First-principles data

RPBE on r²SCAN geometries gives the recoil ejection of MgCl from the surface of initially bare MgO(100), with O replaced by 2 Cl at 0.7 per nm² (kick along the outward normal to the group MgCl as a whole with ligands that it shared with its neighbours, which has 4 Mg-O and 3 Cl-Mg bonds to the surface and whose Mg lies 2.45 Å below the highest atom, 1.41 nm² cell at 0 K) (remark: not checked against measurements) a single-point removal energy of neutral MgCl with no geometry optimization of 8.84 eV.
PBEsol on HSE06 geometries predicts that Al on Hf's site next to W on Hf's site in monoclinic HfO2 (P21/c) (charge -1, spin 1, about C1 symmetry, nucleus: Hf with 7 O at 2.02 to 2.32 Å, 3.35 Å from the atom with the most spin) has a net unpaired spin inside the atomic Voronoi polyhedron of 0.010 electrons.
ωB97M-V/SMD//B3LYP-D4 gives the wet chemical oxidation of the Si-Si bond of Si(SiH₃)(OH)₂-SiH₃ (Si cluster model) with aqueous H₂O₂ (2 further explicit waters, etchant at 1 mol/L, multistep oxidation) (remark: this method missed its lab check) a free energy of the pre-reaction complex with respect to the isolated reactants at 25 °C of 17.8 kJ/mol, a relative free energy ΔG of the adduct IM1 at 25 °C (separated reactants taken as zero) of 80.9 kJ/mol, a Gibbs energy ΔG of the 2nd intermediate (addition complex) relative to the infinitely separated reactants at 25 °C of 38.4 kJ/mol, a free energy of transition state 3 relative to the isolated reactants, Si-O bond forming while the Si-Si and O-O bonds break with H transfer, 25 °C of 84.6 kJ/mol and a product-complex free energy at 25 °C, referenced to the free reactants of -532.1 kJ/mol.
HSE predicts that the (Au(Si)–Mnᵢ) defect complex in Si-I (charge -1, spin 5/2, about C3v symmetry, nucleus: Au with 4 Si at 2.33 to 2.43 Å and 1 Mn at 2.52 Å, part of the defect, 2.52 Å from the atom with the most spin) (remark: transition-metal guests' couplings missed their lab check; sensitive to the k-mesh) has a principal component of the ¹⁹⁷Au HFC tensor with the smallest absolute value of 0.52 MHz, an intermediate-magnitude principal value of the ¹⁹⁷Au hyperfine tensor of 0.52 MHz, a ¹⁹⁷Au principal hyperfine coupling constant of largest magnitude of -1.77 MHz and a core contribution to the ¹⁹⁷Au Fermi-contact term (A_1c) of -0.64 MHz.
r²SCAN+rVV10 predicts that the band of the free N-H stretch of hydrogen-bonded NH2 bonded to Hf and Si (one mode per cell) at the reacting site before the step N-HfCl2(NH2)* + NH3 → N-HfCl(NH2)2* + HCl (earlier: HfCl4 binds at N-H and loses Cl as HCl, then NH3 replaces the grafted group's Cl with NH2, releasing HCl) on β-Si₃N₄(0001) with 6.0 NH₂/nm² and 6.0 NH/nm² (1.5 nm² cell) (remark: such values missed their lab check in r2SCAN+rVV10; rough for a hydrogen-bonded group) has a Morse-estimated fundamental ν_01 of 3287 1/cm.
transition-state theory on RPBE with r²SCAN+rVV10's prefactor gives one adsorbed Bi atom on an Ru(0001) substrate (remark: the same calculation in r2SCAN+rVV10 missed its lab check on barriers; only a scale, as the barrier is under 3 kT) a hopping rate per path in the easiest direction at 100 °C of 5.7e+10 s⁻¹, a hopping rate per path in the easiest direction at 250 °C of 1.3e+11 s⁻¹ and a hopping rate per path in the easiest direction at 400 °C of 2.2e+11 s⁻¹.
GGA-PBEsol predicts that randomly distributed O interstitials in Mo₃Si (No. 223) (3.1 per 100 lattice sites) (remark: the interstitials may not be on their most stable site) has a DOS at E_F of 0.48 states/(eV atom).
DD-PBE0 on HSE06 geometries predicts that Ga on Hf's site next to La on Hf's site in HfZrO4 (Pc) (polar orthorhombic phase, Hf and Zr in alternate (001) planes, charge -1, spin 1/2, about C1 symmetry, nucleus: La with 8 O at 2.31 to 2.93 Å, part of the defect, 4.48 Å from the atom with the most spin) (remark: this charge is never the stable one) has a net unpaired spin inside the atomic Voronoi polyhedron of 0.018 electrons.
r²SCAN+rVV10 predicts that the etch step (*Ge)2(*GeH)Ge• + FNO(g) → (*Ge)2(*GeH)GeF + NO(g) (the dangling bond taking F from FNO) on (2×1)-reconstructed Ge(100) surface with each dimer atom capped by a single H (1.28 nm² cell) (remark: its k-points omit Γ, so the gap may be too wide) has a calculated band gap of the thin slab before the reaction step, including surface states of 0.73 eV and a calculated post-step slab gap (thin slab, incl. surface states, free of gaseous products) of 1.39 eV.
DD-PBE0 on HSE06 geometries predicts that the (Zr(Si)–Zr(Si)) defect complex in low quartz (SiO₂) (charge -1, spin 1/2, about C1 symmetry, nucleus: Zr with 4 O at 1.93 to 1.97 Å, part of the defect, 3.06 Å from the atom with the most spin) (remark: not checked against measurements; a lower, rearranged state exists) has a quadrupole interaction constant eQV_zz/h for zirconium-91 of 38.5 MHz.
ωB97M-V/C-PCM//B3LYP-D4 gives the aq. reaction producing HCl + SiH₂(OH)(GeH₃) from HOCl + SiH₃(GeH₃) (undissociated molecules at 1 mol/L in pure water, no explicit solvent) (remark: checked against only a few measurements) a reaction Gibbs energy Δ_rG at 25 °C of -322.7 kJ/mol.
DD-r²SCAN gives the (La(Ca)–La(Ca)) defect complex in cubic CaF₂ (in its lowest form at each charge) (remark: the spin is unsure; the supercell may bias an open shell's anisotropy; not checked against measurements) a (dE_f/dε_∥)_min over orientations, (001) biaxial strain, tension positive, q = 0 of -250 meV/%, a largest (most positive or least negative) strain derivative of the formation energy among defect orientations, (001) biaxial tension, q = 0 of -111 meV/%, a lowest slope of formation energy vs. tensile strain among defect orientations, uniaxial stress along [110], charge 0 of -69 meV/% and a strain derivative of the defect formation energy for uniaxial stress along [110] (tensile strain positive), charge state 0, maximum over defect orientations of 5 meV/%.
HSE predicts that the point defect Mg(Ge) in alpha-quartz GeO₂ (No. 152) (charge +2, spin 2, about C1 symmetry, nucleus: Mg with 5 O at 2.00 to 2.24 Å, part of the defect, 3.42 Å from the atom with the most spin) (remark: a lower, rearranged state exists; the ground state is unsure) has a magnesium-25 quadrupole coupling constant eQV_zz/h of -12.2 MHz, a nuclear quadrupole coupling asymmetry η of 0.29, a net unpaired spin inside the atomic Voronoi polyhedron of -0.007 electrons, a site-projected net spin of s character (PAW sphere) of -0.004 electrons and a p-projected spin magnetization within the atom's PAW sphere of -0.004 electrons.
optB86b-vdW predicts that a bilayer of WSSe (S-W-Se from the bottom) on WSSe (Se-W-S from the bottom) sliding from AbA BcB to AbA CaC stacking (under a vertical pressure of 1 GPa, sites lettered from the bottom, anions in capitals) (remark: not checked against measurements; sensitive to the choice of valence shells) has a potential energy barrier for sliding one layer over the other of 22.17 meV per unit cell, a sliding barrier per area ΔE/A of 2.452 meV/Å² and an ideal interlayer shear strength of 664 MPa.
r²SCAN predicts that CdTe (No. 216) (in shear on (001) along [110], other stresses relaxed) has a strain normal to the shear plane at 1.4% shear strain of 0.0 %, a strain normal to the shear plane at 3.5% shear strain of 0.1 %, a strain normal to the shear plane at 7% shear strain of 0.5 %, a strain normal to the shear plane at 10.5% shear strain of 1.1 %, a strain normal to the shear plane at 14% shear strain of 1.8 % and a strain normal to the shear plane at 17.5% shear strain of 2.6 %.
r²SCAN gives the point defect Au(C) in cubic diamond (C) (net spin 1 μB at charge +2 and 2 μB at charge +1) (remark: the spin is unsure) a mass-weighted atomic displacement between the relaxed +2 and +1 charge states of 1.28 amu^½ Å and a peak atomic displacement for the +2/+1 charge-state pair of 0.08 angstrom.
HSE06 on r²SCAN geometries predicts that an In atom (bonded to 5 O; 3.34 Å from the defect) at an O vacancy holding one H (charge +1; as H on metal; the missing O was bonded to 3 In; nearest metals In at 1.7 Å, In at 2.0 Å, In at 3.3 Å, Zn at 3.5 Å and In at 3.6 Å) in amorphous In-Zn oxide (In:Zn = 2:1) (remark: such values missed their lab check, which had only other elements; a learned potential made the glass; includes a lasting rearrangement of the glass) has a C_Q (e²qQ/h) of ¹¹⁵In of -227 MHz.
HSE06 on r²SCAN geometries predicts that α-Ga2O3 (R-3c) with Si on 3.12% of the Ga sites (1.3×10²¹ cm⁻³) (periodic array of neutral dopants, at the undoped r2SCAN lattice, no spin-orbit coupling) (remark: this method missed its lab check) has a calculated E_g(charged) − E_g(neutral) for the undoped host with as many extra electrons in jellium of -0.138 eV, an electron optical mass in the jellium-doped pure host at equal carrier density of 0.411 mₑ and a Drude plasma frequency of the pristine host with the same electron concentration and a uniform compensating background of 2.08 eV.
r²SCAN+rVV10 gives the etch step Cl2(g) → 2 Cl (each on 1 Si) (Cl2 breaking its Cl-Cl bond) on bare 4H-SiC(11-20) (1.07 nm² cell) (remark: not checked against measurements) a pre-reaction adsorption energy, negative for a bound state of -0.71 eV.
DD-r²SCAN predicts that the (Ge(Ga)–N(O)) defect complex in beta-Ga₂O₃ (in its lowest form at each charge) (remark: the supercell may bias an open shell's anisotropy; not checked against measurements) has a lowest principal value of the defect elastic dipole, q = +1, Fermi energy at the valence-band maximum (expansion positive) of -1.0 eV, an intermediate principal value of the elastic dipole tensor (positive = expansive) for charge state +1, Fermi level at the VBM of 1.9 eV and an elastic dipole tensor, max. principal value (q = +1, E_F at VBM, > 0 for expansion) of 2.4 eV.
optB88-vdW on rev-vdW-DF2 geometries predicts that an ordered monolayer of the alkyne C20H38 (R-C≡CH → RCC* + ½ H2, R = octadecyl) on uncoated RuAl(110) substrate (3.99 molecules per nm², 1 per cell) (remark: not checked against measurements; r2SCAN+rVV10's magnetism here may be an artefact; noisy by about 0.05 eV) has a work function of the bare surface of 4.92 eV.
rev-vdW-DF2 gives parallel bilayer MoSi₂N₄ sliding AbBcBbA BcCaCcB → AbBcBbA CaAbAaC (sites lettered from the bottom, anions in capitals) (under a vertical pressure of 8 GPa, sites lettered from the bottom, anions in capitals) (remark: not checked against measurements) an a (fixed at the monolayer value) of 2.903 angstrom, a change in electrostatic potential difference across the slab (vacuum above minus vacuum below) of -714.7 mV, a switchable 2D polarisation (half the magnitude of the change in vertical dipole per unit area) of 3.164 pC/m, an ideal interlayer shear strength of 1552 MPa, a 2D elastic coefficient C11 for an individual layer of 538.8 N/m and a 2D elastic coefficient C12 for an individual layer of 154.8 N/m.
HSE06 ΔSCF predicts that an N atom (bonded to 2 Si at 1.61 Å with an angle of 122°; 3.3 Å from the defect's centre; 6.4 Å into the amorphous Si3N4 from the other interface) at interstitial Si (charge -2; 5.8 Å into the amorphous Si3N4 from the interface) in a stack of Si₃N₄ with an overlayer of SiO₂ (remark: atoms' shifts narrowly missed their lab check; one small model of the interface; includes a wider rearrangement of the stack; a bond of the stack has broken) has an E_B − ⟨E_B⟩ for N 1s (average taken inside the amorphous Si₃N₄ without the defect) of -3.36 eV.
r²SCAN with a full core hole gives an O atom (neighbours Ga at 1.83 Å (which has 4 O), Ga at 1.90 Å (4 O), In at 2.26 Å (6 O)) in amorphous InGaZnO_x (In/Ga/Zn molar ratio 1/3/2) (defect-free, quenched sample 7, 1 eV broadening, energy scale calibrated to ZnO's measured peak) (remark: not checked against measurements; a learned potential made the glass) an O K-edge absorption intensity at the top of peak 1 of 2 (as a cross section) of 1.19 Mb and a maximum cross-section σ_max of O K-edge absorption peak 2 of 2 of 0.66 Mb.